DFT results

Q: What does rev-vdW-DF2 give for Mo(110) slab with adsorbed atomic Br?
A: The shortest bond from adsorbate Br to surface Mo is 2.63 Å.

Q: What does RPBE give for HBr precursor or reactant on an unpassivated β-Mo2N(001) surface (associative (non-dissociative) adsorption at 0.69 nm⁻²) (remark: the surface is metastable, as it has a lower form; at best metastable, as a reacted form is lower in r2SCAN+rVV10)?
A: The shortest bond from adsorbate Br to surface Mo is 2.93 Å.

Q: What does rev-vdW-DF2 give for SiHBr3 adsorbate on Mo3Si(110), Si-terminated (remark: some starts fell apart, so it may be short-lived)?
A: The shortest bond from adsorbate Br to surface Mo is 2.93 Å, the longest Br-Si bond length within the adsorbate is 2.26 Å and the Si-H bond length within the adsorbate is 1.48 Å.